Calculated properties

LAK ΔSCF on r²SCAN geometries gives a Ga atom (neighbours O at 1.83, 1.85 and 1.86 Å; H at 1.64 Å; nearest metal In at 3.17 Å; 1.64 Å from the defect) at an O vacancy holding one H (charge -1; as H on metal; the missing O was bonded to 1 In and 2 Ga; nearest metals Ga at 1.7 Å, In at 2.0 Å, Ga at 3.0 Å, Ga at 3.5 Å and Ga at 3.5 Å) in amorphous indium-gallium oxide (1:1 In:Ga) (remark: not checked against measurements; a learned potential made the glass; it may ionize in a larger cell; metals trap two of the electrons, and in HSE06 such forms are almost never as stable as charge +1; includes a lasting rearrangement of the glass; without the cell's charged background, about 0.2 eV higher per unit of positive charge) a core-level Ga 2p binding-energy shift (relative to its element's mean in the defect-free film) of 0.64 eV. HSE06 ΔSCF predicts that a Ga atom (bonded to 3 N at 1.93 to 1.96 Å; 1.9 Å from the defect's centre; 4.4 Å into the GaN from the interface) (the lower in binding energy of 2 such) at an N vacancy (charge +1; 3.4 Å into the GaN from the interface) in a stack of SiO2 on GaN(1-100) (remark: atoms' shifts narrowly missed their lab check; one small model of the interface) has a core-level Ga 2p binding-energy shift (relative to the mean line inside the GaN without the defect) of 0.56 eV. r²SCAN ΔSCF predicts that a Ga atom (neighbours O at 1.82, 1.88 and 1.94 Å; H at 1.60 Å; nearest metal Zn at 3.15 Å; 1.6 Å from the defect) at an O vacancy holding one H (charge +1; as H on metal; the missing O was bonded to 1 In, 1 Ga and 1 Zn; nearest metals Ga at 1.8 Å, Zn at 2.3 Å, In at 2.6 Å, Ga at 3.2 Å and Zn at 3.3 Å) in amorphous InGaZnO_x (In/Ga/Zn molar ratio 1/2/1) (remark: not checked against measurements; a learned potential made the glass; without the cell's charged background, about 0.2 eV higher per unit of positive charge) has a core-level Ga 2p binding-energy shift (relative to its element's mean in the defect-free film) of 0.22 eV. HSE06 ΔSCF on r²SCAN geometries predicts that a Ga atom (neighbours O at 1.81, 1.85 and 1.93 Å; H at 1.57 Å; nearest metal Ga at 3.08 Å; 1.57 Å from the defect) at an O vacancy holding one H (charge -1; as H on metal; the missing O was bonded to 2 Ga and 1 Zn; nearest metals Zn at 1.6 Å, Ga at 1.7 Å, Ga at 1.9 Å, Ga at 3.2 Å and Ga at 3.2 Å) in amorphous InGaZnO_x (In/Ga/Zn molar ratio 1/4/1) (remark: not checked against measurements; a learned potential made the glass; metals trap two of the electrons, and in HSE06 such forms are almost never as stable as charge +1; without the cell's charged background, about 0.2 eV higher per unit of positive charge) has a core-level Ga 2p binding-energy shift (relative to its element's mean in the defect-free film) of -0.42 eV.